Calculated properties

## HfSnO$_{4}$ (space group I$\bar{4}$m2, #119)
PET-MAD-S 1.6 (machine-learned potential) results
mean lattice thermal conductivity at 300 K: 19.16 W/(m K)
lattice thermal conductivity across the c axis at 300 K: 24.73 W/(m K)
lattice thermal conductivity along the c axis at 300 K: 8.001 W/(m K)
mean lattice thermal conductivity at 300 K with a single isotope of each element: 19.37 W/(m K)

## chalcopyrite MgSiAs$_{2}$
PET-OMAD-S+D3(BJ) (machine-learned potential) results
mean lattice thermal conductivity at 300 K: 5.642 W/(m K)
lattice thermal conductivity across the c axis at 300 K: 5.794 W/(m K)
lattice thermal conductivity along the c axis at 300 K: 5.337 W/(m K)
mean lattice thermal conductivity at 300 K with a single isotope of each element: 5.689 W/(m K)